| compound | case | functional | remark | result |
|---|---|---|---|---|
| Σ57 (227)[1-10] symmetric tilt grain boundary in CsCl-type RuAl | - | LAK + Landauer transport | the same calculation in r2SCAN missed its lab check on pure metals' clean boundaries | specific resistance 0.963 fΩ m²; R̄ 56.0 %; area-normalised Landauer conductance, G/A 0.5809 ×10¹⁵ S/m² |
| InGaZnO4 in the amorphous state | O atom (bonded to 2 In and 2 Zn at 1.87 to 2.30 Å), pristine structure from quench run 8 | HSE06 on r2SCAN geometries | such values missed their lab check; a learned potential made the glass | electric quadrupole coupling constant C_Q of the O-17 nucleus -2.67 MHz |
| gaseous RuBr2 | name: ruthenium dibromide | binary-encounter-Bethe (BEB) theory on Hartree-Fock orbitals with an ωB97M-V threshold | not checked against measurements; Hartree-Fock's electronic state may differ from DFT's | maximum total ionisation cross section by electron impact 12.4 Å²; electron energy at which the ionization cross section peaks 64 eV |
| Mo(110) with one threefold-site O atom per two top-layer Mo atoms (2×1 periodicity) | N atom (bonded to 2 C and Hf, and to Mo of the surface; one of 2 alike) of intact adsorbed HfCp(NMe2)3, surface coverage 0.89 nm⁻² | r2SCAN on r2SCAN+rVV10 geometries | at best metastable, as a reacted form is lower | Bader effective charge of nitrogen in the ground state -1.23 e; Bader charge on core-ionised N, counting the hole's positive charge -1.19 e; Bader electrons gained by the adsorbate upon core-hole creation (overestimates the charge transfer) 0.49; full span of initial-state N 1s XPS shifts within the set of like atoms (highest − lowest) 0.23 eV |
| α-GaN | P_i, μi = μi(pure element) for every species | rev-vdW-DF2 with HSE06 band edges | a lower state may be missing; not checked against measurements | defect formation energy E^f for a mid-gap Fermi level 6.43 eV; stable charge state q at midgap EF 1 e |
| a-In–Ga–Zn–O with cation ratio In:Ga:Zn = 2:1:1 | O atom (bonded to 3 In and 1 Ga; 3.78 Å from the defect) at an O vacancy (charge 0; the missing O was bonded to 3 In and 1 Zn; nearest metals Zn at 1.8 Å, In at 1.9 Å, In at 2.1 Å, In at 2.2 Å and In at 3.6 Å) | HSE06 on r2SCAN geometries | such values missed their lab check; a learned potential made the glass; includes a lasting rearrangement of the glass; the sign means little, as η is near 1 | electric quadrupole coupling constant C_Q of the O-17 nucleus 2.15 MHz |
| interstitial H atom near the interface of a Si3N4 layer on Si(001) | distance to interface 2 = 1.3 Å, in a-Si3N4, CN(N) = 1 at q = +1, CN(Si) = 1 at q = -1 | HSE | one site in one model; one charge is only metastable; a lower state of another sort isn't counted; the defect moves or rebonds away from this site; this method missed its lab check | thermodynamic charge-state transition energy (+1/0) from the top of the silicon valence band 2.78 eV; depth of the (+1/0) transition level below the Si conduction band edge -1.65 eV; +1/0 CTL referenced to the VBM of amorphous Si3N4 4.24 eV; separation between the amorphous Si3N4 conduction-band edge and the +1/0 trap level, EC − Et 0.20 eV |
| gas-phase abstraction reaction of H atoms with RhCl3 to give RhCl2 and HCl | - | PW6B95-D3(BJ)//ωB97X-D3(BJ) | the same calculation in ωB97M-V missed its lab check on transition metals' reaction enthalpies; a ground state's spin is unsure | heat of reaction ΔH at 298 K -231.1 kJ/mol |
| Ge_BV_N centre in freestanding single-layer hexagonal BN | - | r2SCAN+rVV10 | such values missed their lab check | transition level ε(+2/+1) measured from the VBM -1.57 eV; position of the +2/+1 defect transition level relative to E_vac -7.61 eV; transition level ε(+1/0) measured from the VBM 0.35 eV; position of the +1/0 defect transition level relative to E_vac -5.69 eV; transition level ε(0/-1) measured from the VBM 4.25 eV; position of the 0/-1 defect transition level relative to E_vac -1.79 eV |
| the gas-phase dissociative electron attachment e⁻ + Al(C5Me5) → Al⁻ + C5Me5 | - | B2GP-PLYP-D3(BJ)//ωB97X-D3(BJ) | not checked against measurements | thermochemical threshold at 0 K 3.55 eV |
| pair of neutral Si and Tc atoms in vacuum | lowest unrestricted SCF solution located | scalar-relativistic r2SCAN | - | difference between the numbers of majority- and minority-spin electrons at 1.1 Å 1; difference between the numbers of majority- and minority-spin electrons at 1.2 Å 1; difference between the numbers of majority- and minority-spin electrons at 1.3 Å 1; difference between the numbers of majority- and minority-spin electrons at 1.4 Å 1; difference between the numbers of majority- and minority-spin electrons at 1.5 Å 3; difference between the numbers of majority- and minority-spin electrons at 1.6 Å 3 |
| alpha-Si3N4 | Na_i | DD-RSH-CAM | the carriers may be the host's own; a lower state may be missing; a further charge may be stable; this method missed its lab check | only stable charge state 1 e |